DFT results

Crystal	Case	Method	Remark	Isotropic hyperfine interaction constant of the ¹⁷O nucleus [MHz]	Principal ¹⁷O HFCC (smallest in magnitude) [MHz]	Intermediate-magnitude principal component of the oxygen-17 hyperfine interaction [MHz]	Largest-magnitude principal value of the ¹⁷O hyperfine tensor [MHz]
low-density a-InGaZnO₄ (ρ = 5.24 g/cm³)	O atom (neighbours Zn at 1.86 Å (which has 3 O), Zn at 1.92 Å (4 O), In at 2.11 Å (5 O); 3.58 Å from the defect) at an O vacancy (charge +1; the missing O was bonded to 2 Ga and 1 Zn; nearest metals Ga at 1.8 Å, Ga at 1.8 Å, Zn at 2.1 Å, Zn at 2.9 Å and Zn at 3.6 Å)	r2SCAN meta-GGA	not checked against measurements; a learned potential made the glass; the structure isn't a minimum in HSE06; this form is never the stable one in HSE06	-33.4	-21.4	-21.8	-57.1